First-principles data

crystal	space group	case	method	remark	result
GaAl7P8	P3m1	-	r²SCAN	-	length of lattice vector a 3.864 Å; c-axis length 25.41 Å
ErH2O2Cl	P21/m	Lu(Er) defect, 1 out of 4	PBEsol	-	length of lattice vector a 6.165 Å; cell length b 3.535 Å; c-axis length 6.470 Å; mean distance between the dopant and its 6 nearest neighbours 2.302 Å; ΔV_atom/V_atom -0.446 %
Mn2Co3Al	Cmmm	-	r²SCAN	-	length of lattice vector a 3.990 Å; cell length b 11.99 Å; c-axis length 2.858 Å; density ρ 7.619 g/cm³; mean distance to the closest neighbouring atom 2.448 Å; shortest interatomic distance d_min 2.442 Å
MnFe8Pt3	P2/m	-	PBEsol	not the ground state	length of lattice vector a 5.144 Å; cell length b 3.780 Å; c-axis length 8.122 Å